Within r²SCAN+D3(BJ), SnSSe (#156) (P3m1 order with 40% unlike pairs) is found to have an energy of formation of -0.5 eV per atom.

Within DFT (PBEsol), AgHP2O6 (#155) is found to have a density of 5.567 g/cm³, a mean distance to the nearest neighbour of 1.768 Å, a lattice constant a of 4.745 Å, a lattice constant c of 12.24 Å and a mean distance from the Ag site to its 3 nearest neighbours of 2.083 Å.

Measurements on unstrained NbLiO3 (R3c) find a smallest direct gap of 4.0 eV (single crystal, 298 K, direct transition). ferroelectric NbLiO3 (-2% uniaxial strain along [11-20]) was studied in PBE0@PBE, where its theoretical smallest direct gap equals 6.108 eV.

Within PBE+D3, Ge2SSe3 (#5) (+1.6% uniaxial strain along [001]) is found to have a theoretical band gap of 1.8 eV.

Within r2SCAN meta-GGA, Al2YInN4 (#111) is found to have an energy of formation of -1.1 eV per atom.

body-centered cubic Au was studied in LAK, where its density of states within about 0.2 eV of the Fermi level equals 0.272 states/eV per atom, its mean Fermi velocity equals 14.84 10⁵ m/s, its elastic constant C11 equals 94.97 GPa, its elastic constant C12 equals 101.5 GPa and its elastic constant C44 equals 34.70 GPa.

Within PET-OMat-S (machine-learned potential), Hf2LaKO6 (#25) is found to have a volume of 14 Å³ per atom.

Within DFT (PBEsol), SnGe3Si2N8 (#6) (-0.8% uniaxial strain along [010]) is found to have a theoretical smallest direct gap of 2.146 eV.

Within DFT (PBE), a two-dimensional crystal of BiSbTe3 is found to have an electron affinity of 4.4 eV.

Within GFN1-xTB (tight binding), Si5CGe4 (#119) (-1% biaxial strain in the (001) plane) is found to have a theoretical band gap of 0.2 eV.

Within DFT (PBEsol), SnCs4GeCl12 (#166) (remark: doubtful) is found to have a hole mass (harmonic mean over directions) of 2.170 m_e.

Mg2SSe (P-4m2) (+2.4% biaxial strain in the (001) plane) was studied in PET-OMat-S (machine-learned potential), where its volume equals 25 Å³ per atom.